Calculated properties

| Crystal | Space group | Functional | Electron effective mass [m_e] |
|---|---|---|---|
| Gd₃ZnAlS₇ | P6₃, #173 | r2SCAN | 28.00 |
| Cs₂SnAs₂Se₉ | P2₁, #4 | r²SCAN+rVV10 | 0.49 |
| Cs₂InTiBr₆ | C2/m, #12 | r²SCAN+U+rVV10 | 6.40 |
| TlPt(SO4)2 | C2/m | r2SCAN | 6.10 |
| Cs3Na3Bi2 | P3m1 | r²SCAN+rVV10 | 0.13 |
| Nb3SeBr3Cl4 | P3m1 | r²SCAN+rVV10 | 3.20 |
| Sr₃NiInO₆ | C2/c, #15 | r²SCAN+U | 4.20 |
| Pd₃V₂S₈ | P-3m1, #164 | r²SCAN+rVV10 | 1.00 |